Simulation summary

Calculations on monoclinic NaAsF₆ (sodium hexafluoroarsenate) (Cm) with HSE06 yield a computed energy gap of 8.15 eV. Calculations on monoclinic O₅Pr₄Se (Cm) with r2SCAN yield a crystallographic density Dx of 6.45 g/cc. Calculations on cesium silver antimony iodide double perovskite with r2SCAN+rVV10 yield a heat of formation of -0.95 eV atom⁻¹. Calculations on monoclinic O₅RbTi₂Tl (Cm) with r2SCAN yield a net magnetization of 0.00 Bohr magnetons per atom. With r2SCAN, for the best-conducting or the mean polarisation, we obtain for half-Heusler IrSnTi (remark: above a zero of ε1 at 0.89 eV that is too damped to count) an energy ħω_pl of the lowest plasma resonance (highest-conductivity or mean polarisation) of 7.18 eV. Calculations on Na2RuONBr5 (Pmn21) with r2SCAN+rVV10 yield a crystallographic density Dx of 3.73 g/cc, a signed distance to the hull of all other phases (positive above) of 67 meV per atom and a cohesive energy of 3.34 eV atom⁻¹. Calculations on cubic KNaSn₄ (F4̄3m) with r2SCAN yield a crystallographic density Dx of 4.94 g/cc, a signed distance to the hull of all other phases (positive above) of 80 meV per atom, a cohesive energy of 2.64 eV atom⁻¹ and a total DOS at the Fermi energy of 0.35 per eV per atom. With r2SCAN+rVV10, we obtain for Ag2TeS3 (Cc) a min ω_opt(Γ) of 37 cm-1 and a highest Γ-point phonon frequency including LO–TO splitting of 364 cm-1.